DFT results

| Crystal | Space group | System | Theory | Remark | Result |
|---|---|---|---|---|---|
| InZnPtZr | - | (110)-cut slab, thickness ~9 Å, Al replacing the outermost In atoms | hybrid DFT (HSE06) | doubtful: the gap is so narrow that the bands may be crossed or inverted | calculated band gap 0.1 eV |
| TiCaF$_{6}$ | C2/m | $\mathrm{Y_{Ca}}$, 1/4 substitution | MACE-MPA-0 (machine-learned potential) | - | substitution energy -1.4 eV |
| SnHgPb$_{2}$Te$_{4}$ | P2/m | - | DFT (r2SCAN) | - | density of states within about 0.4 eV of the Fermi level 0.283 states/eV per atom |
| PdMoTiZr | F-43m | - | DFT (PBEsol) | - | bulk modulus 175 GPa |
| Al$_{3}$NiCoRu | P4mm | $\mathrm{Si_{Al}}$ (next to 6 Al, 4 Co and 4 Ni), 1/12 substitution | DFT (PBEsol) | - | density of states within about 0.4 eV of the Fermi level 0.455 states/eV per atom; spin polarisation near the Fermi level 1.73 %; net spin moment of the cell 0.630 μB; largest spin moment on one atom 0.201 μB |
| Sc3GaN4 | C2/m | Sn substituting for Ga, 1 in 4 | DFT (r2SCAN) | - | lattice constant a 10.41 Å; lattice constant b 3.147 Å; lattice constant c 5.474 Å; mean distance from the doped site to its 6 nearest neighbours 2.219 Å; change in volume per atom 1.272 % |
| SrCO$_{3}$ | Ama2 | (1 1 0) surface, 8.0 Å thin film | r2SCAN+D4 | - | electron affinity 1.1 eV |
| Ti$_{2}$As | P31m | $\mathrm{Sc_{Ti}}$ (12-fold site), 1/18 substitution | DFT (PBEsol) | - | substitution energy 0.0 eV |
| BiAuSrSe$_{3}$ | P2$_{1}$/m | $\mathrm{Sr_{Bi}}$[0], 24-atom supercell, referenced to the pure elements | DFT (PBEsol) | - | defect formation energy -2.5 eV |
| WN$_{2}$ | P6$_{4}$22 | - | r2SCAN+D3(BJ) | - | calculated band gap 1.2 eV |
| Zr$_{4}$Mg$_{3}$ | P6$_{3}$/m | (0001) surface, 9.9 Å thin film | DFT (r2SCAN) | - | work function 4.0 eV |
| TiSrF$_{6}$ | R-3m | (11-20) surface, 10.7 Å thin film | hybrid DFT (HSE06) | - | ionization energy 10.9 eV |
| Sc6AgTe2 | P-62m | - | DFT (PBEsol) | - | elastic constant C33 112.2 GPa; elastic constant C44 54.05 GPa; Poisson's ratio (Hill average) 0.266; longitudinal speed of sound in a polycrystal 5.038 km/s; transverse speed of sound in a polycrystal 2.843 km/s; elastic Debye temperature 336.9 K |
| NiPd$_{4}$ | - | (001)-cut slab, thickness ≈ 9 Å, indexed as {100} in the underlying cubic cell, Au substituted for the outermost Pd | DFT (PBEsol) | - | density of states within about 0.2 eV of the Fermi level 0.914 states/eV per atom; spin polarisation near the Fermi level -58.52 %; largest spin moment on one atom 0.876 μB |
| RhMo$_{2}$Ti$_{2}$ | I4/mmm | - | hybrid DFT (HSE06) | - | density of states within about 0.4 eV of the Fermi level 0.315 states/eV per atom |
| PdHf$_{2}$P$_{2}$ | P6$_{3}$/mmc | - | rev-vdW-DF2 | - | density of states within about 0.2 eV of the Fermi level 0.169 states/eV per atom |
| VNi$_{2}$P$_{3}$ | Pmc2$_{1}$ | (0 1 0) surface, 8.6 Å thin film | DFT (PBEsol) | - | surface energy 2.1 J/m2 |
| CoZr$_{2}$Ge | P2$_{1}$/m | (0 0 1) surface, 13.7 Å thin film | DFT (r2SCAN) | - | density of states within about 0.2 eV of the Fermi level 0.799 states/eV per atom |
| CaLaY2Ru | P4/mmm | neutral La vacancy, 30-atom cell | DFT (r2SCAN) | - | mean outward shift of the defect site's first shell of neighbours -0.514 Å; largest shift of a host atom 1.083 Å |
| Cu$_{2}$Ni | P-3m1 | - | HSE12s | - | density of states within about 0.2 eV of the Fermi level 0.396 states/eV per atom; mean Fermi velocity 7.172 10⁵ m/s |
| Al2Cu | - | (010) film, about 8 Å thick ({110} on the underlying cubic axes), with Ru for the outermost Cu | hybrid DFT (HSE06) | - | calculated band gap 0.0 eV |
| HfZrTi2N4 | P4mm | (110) surface, 4.4 Å film | DFT (r2SCAN) | - | mean distance to the nearest neighbour 2.093 Å; distance between the film's outermost nuclei 2.365 Å; shortest distance between two atoms 2.012 Å |
| AuPdSrAs$_{2}$ | P4/nmm | (1 0 0) surface, 8.9 Å thin film | vdW-DF3-opt1 | - | calculated band gap 0.0 eV |
| In$_{3}$Pd$_{2}$ | P-3m1 | $\mathrm{Ga_{In}}$ (11-fold site), 1/27 substitution | DFT (PBEsol) | - | density of states within about 0.4 eV of the Fermi level 0.271 states/eV per atom |